additional O atom in a-Ru37Ta37N26, in one cell, at the most stable site, with nearby atoms Ta 1.98, Ta 2.03, Ta 2.03, Ru 2.13 Å away, without zero-point energy; RPBE on rescaled r2SCAN geometries (remark: not checked against measurements; a learned potential made the glass); solution energy at the most stable site (per atom, from triplet O2 gas) -2.40 eV
additional F atom in a-W2N, in one cell, at the most stable site, with nearby atoms W 2.22, W 2.26, N 2.42, N 2.47, N 2.52, W 2.58 Å away, without zero-point energy; PBEsol on rescaled r2SCAN geometries (remark: not checked against measurements; the glass itself settled at a site, which makes this unsure; a most stable site has a host atom moved to another place, and a lower one may have been missed; a learned potential made the glass); solution energy at the most stable site (per atom, from F2 gas) -2.94 eV
an extra N atom in amorphous TiSi, in one cell, at the most stable site, with nearby atoms Si 1.85, Ti 2.08, Ti 2.09, Ti 2.10, Ti 2.14, Ti 2.16 Å away, without zero-point energy; r2SCAN (remark: not checked against measurements; a learned potential made the glass); solution energy at the most stable site (per atom, from N2 gas) -2.38 eV
an extra F atom in amorphous MoN, in one cell, at the most stable site, with nearby atoms Mo 2.12, Mo 2.13, Mo 2.30 Å away, without zero-point energy; RPBE on rescaled r2SCAN geometries (remark: not checked against measurements; a most stable site has a host atom moved to another place, and a lower one may have been missed; a learned potential made the glass); solution energy at the most stable site (per atom, from F2 gas) -2.21 eV